Calculated properties

Crystal  Symmetry  Method  Elastic constant (C44) [GPa]  Elastic constant (C55) [GPa]  Elastic constant (C66) [GPa]  Elastic constant (C15) [GPa]  Elastic constant (C25) [GPa]  Elastic constant (C35) [GPa]
Zr2Fe2Si2C  C2/m  r²SCAN  153  95.4  108  19.3  0.1  -15.3